In4AlGaP2As4 (space group Cm), +1.5% biaxial strain in the (001) plane / PET-MAD-S 1.6+D3(BJ) (machine-learned potential) (remark: without LO-TO splitting) / top zone-centre optical mode: 351 cm-1